Simulation summary

Calculations on BiVO(PO4) (space group P-1) with r²SCAN+U and HSE06 yield a highest polar longitudinal optical phonon frequency of 1123 cm-1.
Calculations on C4H8Cl2GeO2 (space group C2/c) with r²SCAN and r²SCAN+rVV10 yield a highest polar longitudinal optical phonon frequency of 3120 cm-1.
With DFT (r2SCAN), we obtain for ordered Mg0.25Zn0.75O (space group Pmn21) a highest polar longitudinal optical phonon frequency of 630 cm-1.
With DFT (r2SCAN), we obtain for m-zirconia a highest polar longitudinal optical phonon frequency of 806 cm-1. In the lab, ZrO2 (fluorite, Fm-3m) shows a zone-centre LO phonon of 680 cm⁻¹.
Calculations on Bi3SbTe6 (space group R-3m) with r²SCAN and r²SCAN+rVV10 yield a highest polar longitudinal optical phonon frequency of 150 cm-1.
Calculations on Li2O2 (space group Pnma) with DFT (r2SCAN) yield a highest polar longitudinal optical phonon frequency of 873 cm-1.
Calculations on beta-potassium carbonate with DFT (r2SCAN) yield a highest polar longitudinal optical phonon frequency of 1513 cm-1.
Calculations on Ca3ZnO4 (space group Pmn21) with DFT (r2SCAN) yield a highest polar longitudinal optical phonon frequency of 611 cm-1.
With r²SCAN and r²SCAN+rVV10, we obtain for Au2GeS3 (space group Cmc21) a highest polar longitudinal optical phonon frequency of 423 cm-1.
Calculations on CuMnSbO6 (space group P42nm) with r²SCAN+U and HSE06 yield a highest polar longitudinal optical phonon frequency of 767 cm-1.
With r²SCAN and r²SCAN+rVV10, we obtain for RbYTe2 (space group P63/mmc) a highest polar longitudinal optical phonon frequency of 195 cm-1.
Calculations on rhombohedral samarium oxyfluoride with DFT (r2SCAN) yield a highest polar longitudinal optical phonon frequency of 566 cm-1.
Calculations on Gd2Ti2O7 (gadolinium titanate) (space group Cmc21) with r²SCAN and HSE06 yield a highest polar longitudinal optical phonon frequency of 889 cm-1.
Calculations on InAlO3 (space group Pnma) with DFT (r2SCAN) yield a highest polar longitudinal optical phonon frequency of 759 cm-1.
With DFT (r2SCAN), we obtain for Ca3Ta4O12F2 (space group R-3m) (remark: has imaginary modes) a highest polar longitudinal optical phonon frequency of 787 cm-1.
Calculations on LiEuPS4 (space group I41/acd) with r²SCAN and HSE06 yield a highest polar longitudinal optical phonon frequency of 587 cm-1.